Computed values

Sr2PdGa10 (space group I4/mmm) by r²SCAN -> volume per atom 20.0 A^3/atom
hexagonal In3Ga4Ge2 (10-10) surface (space group #189), 12.5 Å film by r²SCAN -> work function 4.10 eV
orthorhombic CsLi2Sb (space group #59) by r2SCAN+D3(BJ)-ATM -> calculated widest gap in the density of states around E_F 1.286 eV, calculated energy gap between occupied and unoccupied states 1.286 eV
monoclinic indium(II) selenide (space group #8) by rev-vdW-DF2 -> arithmetic mean of the Voigt and Reuss shear moduli 14.27 GPa, Hill Young's modulus E_H 36.13 GPa, Poisson's ratio (Voigt–Reuss–Hill average) 0.266
trigonal AuAgF6 (space group #149), Pd on the Ag site, 1 in 6 by r2SCAN+D3(BJ)-ATM -> total magnetic moment per cell 3 μB, max. atomic spin moment m_s 0.450 μB
tetragonal TiCo4Ge6 (001) surface (space group #121), 12.7 Å film by HISS -> electronic density of states near the Fermi level (within about 0.2 eV) 0.318 states/eV per atom
hexagonal V2Fe3Si (space group #194) by MACE-MPA-0 (machine-learned potential) (remark: without LO-TO splitting) -> highest-frequency Γ mode without LO–TO splitting 444 cm-1
orthorhombic VMoSe3Te (space group #44) by HSE06+D3(BJ) -> net magnetization 0.17 Bohr magnetons per atom
monoclinic ordered Ta0.6Nb0.4W (space group #10), neutral Nb monovacancy, 40-atom cell, from the pure elements by MACE-MPA-0 (machine-learned potential) -> formation enthalpy 3.41 eV
tetragonal ordered Mg0.25Cd0.25Hg0.5Te (space group #111), Ga on the Cd site, 1 in 4 by HSE (remark: doubtful: it includes the strain energy of another functional's geometry) -> energy of substitution 0.92 eV
tetragonal MgYAg2 (space group #123) by MACE-MPA-0 (machine-learned potential) -> bulk modulus 52 GPa
A15 trivanadium silicide by OFR2 -> electronic density of states near the Fermi level (within about 0.4 eV) 1.232 states/eV per atom